DFT results

HSE06 hybrid DFT run on wurtzite aluminum nitride (P6_3mc, hexagonal), Ca_Al-Ti_Al, lowest-energy configuration for each charge state (remark: not checked against measurements) finished: relaxation volume (charge -1, Fermi level at the valence band top) = 17.5 Å³, relaxation volume (charge -1, Fermi level at the conduction band bottom) = 10.5 Å³, slope of the formation energy with tensile biaxial strain in the (001) plane (charge -1, Fermi level at the valence band top) = -541 meV/%, slope of the formation energy with tensile strain under uniaxial stress along [100] (charge -1, Fermi level at the valence band top, minimum over orientations) = -193 meV/%, slope of the formation energy with tensile strain under uniaxial stress along [100] (charge -1, Fermi level at the valence band top, maximum over orientations) = -191 meV/%
r2SCAN meta-GGA run on sapphire (alumina), Y_Al-V_O, lowest-energy configuration for each charge state (remark: not checked against measurements) finished: relaxation volume (charge +2, Fermi level at the valence band top) = 12.5 Å³, relaxation volume (charge +2, Fermi level at the conduction band bottom) = 28.4 Å³, slope of the formation energy with tensile biaxial strain in the (001) plane (charge +2, Fermi level at the valence band top) = -63 meV/%, slope of the formation energy with tensile strain under uniaxial stress along [100] (charge +2, Fermi level at the valence band top, minimum over orientations) = -43 meV/%, slope of the formation energy with tensile strain under uniaxial stress along [100] (charge +2, Fermi level at the valence band top, maximum over orientations) = 0 meV/%
HSE06 hybrid DFT run on 4H-SiC (P63mc), P on Si's site next to S on C's site, in its lowest form at each charge (remark: the pair may not be bound; not checked against measurements) finished: relaxation volume (charge +2, Fermi level at the valence band top) = 8.7 Å³, relaxation volume (charge +2, Fermi level at the conduction band bottom) = 9.5 Å³, slope of the formation energy with tensile biaxial strain in the (001) plane (charge +2, Fermi level at the valence band top) = -319 meV/%, slope of the formation energy with tensile strain under uniaxial stress along [100] (charge +2, Fermi level at the valence band top, minimum over orientations) = -142 meV/%, slope of the formation energy with tensile strain under uniaxial stress along [100] (charge +2, Fermi level at the valence band top, maximum over orientations) = -94 meV/%
r2SCAN meta-GGA run on bixbyite indium oxide (Ia-3, cubic), Hf_In-N_O, lowest-energy configuration for each charge state (remark: not checked against measurements) finished: relaxation volume (charge 0) = 0.3 Å³, slope of the formation energy with tensile biaxial strain in the (001) plane (charge 0, minimum over orientations) = -13 meV/%, slope of the formation energy with tensile biaxial strain in the (001) plane (charge 0, maximum over orientations) = 4 meV/%, slope of the formation energy with tensile strain under uniaxial stress along [110] (charge 0, minimum over orientations) = -12 meV/%, slope of the formation energy with tensile strain under uniaxial stress along [110] (charge 0, maximum over orientations) = 5 meV/%
r2SCAN meta-GGA run on rock-salt magnesium oxide, B_Mg-Li_Mg, lowest-energy configuration for each charge state (remark: not checked against measurements) finished: relaxation volume (charge -1, Fermi level at the valence band top) = 1.0 Å³, relaxation volume (charge -1, Fermi level at the conduction band bottom) = -8.8 Å³
r2SCAN meta-GGA run on diamond-cubic Ge (Fd-3m), Sb on Ge's site next to interstitial F, in its lowest form at each charge finished: relaxation volume (charge 0) = 17.4 Å³, slope of the formation energy with tensile biaxial strain in the (001) plane (charge 0) = -101 meV/%, slope of the formation energy with tensile strain under uniaxial stress along [110] (charge 0) = -50 meV/%
HSE06 hybrid DFT run on zinc-blende indium phosphide, Se_P-H_i, lowest-energy configuration for each charge state (remark: the pair may not be bound) finished: relaxation volume (charge +2, Fermi level at the valence band top) = 24.1 Å³, relaxation volume (charge +2, Fermi level at the conduction band bottom) = 52.5 Å³, slope of the formation energy with tensile biaxial strain in the (001) plane (charge +2, Fermi level at the valence band top, minimum over orientations) = -101 meV/%, slope of the formation energy with tensile biaxial strain in the (001) plane (charge +2, Fermi level at the valence band top, maximum over orientations) = -89 meV/%, slope of the formation energy with tensile strain under uniaxial stress along [110] (charge +2, Fermi level at the valence band top, minimum over orientations) = -62 meV/%, slope of the formation energy with tensile strain under uniaxial stress along [110] (charge +2, Fermi level at the valence band top, maximum over orientations) = -38 meV/%
DD-r²SCAN run on wurtzite gallium nitride (P6_3mc, hexagonal), Cd_Ga-Mn_Ga, lowest-energy configuration for each charge state (remark: not checked against measurements) finished: relaxation volume (charge 0) = 7.7 Å³, slope of the formation energy with tensile biaxial strain in the (001) plane (charge 0) = -195 meV/%, slope of the formation energy with tensile strain under uniaxial stress along [100] (charge 0, minimum over orientations) = -104 meV/%, slope of the formation energy with tensile strain under uniaxial stress along [100] (charge 0, maximum over orientations) = -46 meV/%
HSEsol run on hafnium silicate (I4_1/amd, tetragonal), B_Si-P_Si, lowest-energy configuration for each charge state (remark: not checked against measurements) finished: relaxation volume (charge +1, Fermi level at the valence band top) = -7.6 Å³, relaxation volume (charge +1, Fermi level at the conduction band bottom) = -4.0 Å³
r2SCAN meta-GGA run on Au (Fm-3m), N trapped at a vacancy, N next to 3 Au (remark: rough, from a coarse k-mesh) finished: relaxation volume = -1.1 Å³
r2SCAN meta-GGA run on TiTaN2 (I4_1/amd, tetragonal), interstitial F (F_i) diffusion, at the highest saddle for diffusion within the (001) plane, F next to 1 Ti and 1 Ta and 2 N, host N displaced off the lattice sites (remark: the real crystal is probably full of vacancies, unlike this ideal one; rough, from a coarse k-mesh) finished: relaxation volume = 14.8 Å³
r2SCAN meta-GGA run on ordered Hf0.5Zr0.5O2 (Pc, monoclinic), Mg_Hf-W_Hf, ordered alloy, lowest-energy configuration for each charge state (remark: not checked against measurements) finished: relaxation volume (charge 0) = -3.2 Å³, slope of the formation energy with tensile biaxial strain in the (001) plane (charge 0) = 57 meV/%, slope of the formation energy with tensile strain under uniaxial stress along [100] (charge 0) = 5 meV/%
HSE06 hybrid DFT run on zinc-blende gallium phosphide (F-43m, cubic), N_P-Si_Ga, lowest-energy configuration for each charge state (remark: the pair may not be bound; not checked against measurements) finished: relaxation volume (charge +1, Fermi level at the valence band top) = -26.1 Å³, relaxation volume (charge +1, Fermi level at the conduction band bottom) = -29.2 Å³, slope of the formation energy with tensile biaxial strain in the (001) plane (charge +1, Fermi level at the valence band top) = 163 meV/%, slope of the formation energy with tensile strain under uniaxial stress along [110] (charge +1, Fermi level at the valence band top, minimum over orientations) = 73 meV/%, slope of the formation energy with tensile strain under uniaxial stress along [110] (charge +1, Fermi level at the valence band top, maximum over orientations) = 86 meV/%
DD-r²SCAN run on rhombohedral perovskite lanthanum aluminate, Mg_Al-V_O, lowest-energy configuration for each charge state (remark: rough, as the host's stress is far from linear; not checked against measurements) finished: relaxation volume (charge -1, Fermi level at the valence band top) = 4.9 Å³, relaxation volume (charge -1, Fermi level at the conduction band bottom) = 6.2 Å³, slope of the formation energy with tensile biaxial strain in the (001) plane (charge -1, Fermi level at the valence band top) = -96 meV/%, slope of the formation energy with tensile strain under uniaxial stress along [100] (charge -1, Fermi level at the valence band top, minimum over orientations) = -79 meV/%, slope of the formation energy with tensile strain under uniaxial stress along [100] (charge -1, Fermi level at the valence band top, maximum over orientations) = 6 meV/%
DD-r²SCAN run on monoclinic HfO2 (P21/c), Sc on Hf's site next to Ta on Hf's site, in its lowest form at each charge (remark: not checked against measurements) finished: relaxation volume (charge 0) = -3.8 Å³, slope of the formation energy with tensile biaxial strain in the (001) plane (charge 0) = 71 meV/%, slope of the formation energy with tensile strain under uniaxial stress along [100] (charge 0) = 20 meV/%
HSE06 hybrid DFT run on α-beryllium oxide, F_O-F_O, lowest-energy configuration for each charge state (remark: not checked against measurements) finished: relaxation volume (charge 0) = 8.6 Å³, slope of the formation energy with tensile biaxial strain in the (001) plane (charge 0) = -308 meV/%, slope of the formation energy with tensile strain under uniaxial stress along [100] (charge 0, minimum over orientations) = -155 meV/%, slope of the formation energy with tensile strain under uniaxial stress along [100] (charge 0, maximum over orientations) = -91 meV/%